Computed values

According to HSEsol, a (100)-oriented ordered ZnSe0.8Te0.2 surface (space group I-4m2, #119) (8.1-Å-thick slab) has a conduction band minimum below the vacuum level of 3.38 eV.

According to rev-vdW-DF2, an isolated sheet of 2H-tungsten ditelluride (space group P63/mmc, #194) (thickness of 2 layers) has a conduction band minimum below the vacuum level of 3.84 eV.

At the optB88-vdW level, a sheet of Janus PtSSe (space group P3m1) (3 layers) (remark: doubtful) shows a conduction band minimum below the vacuum level of 5.91 eV.

According to HSE06, the (10-10) surface of HgZnS2 (space group P63mc) (10.2 Å film) has a conduction band minimum below the vacuum level of 4.39 eV.